Calculated properties

compound	symmetry	functional	average DOS within approximately ±0.4 eV of the Fermi level [states/eV per atom]	spin polarization near the Fermi level [%]	maximum atom-resolved spin moment [μ_B]
AlIrCo4	F-43m	TM	1.073	-63.34	1.661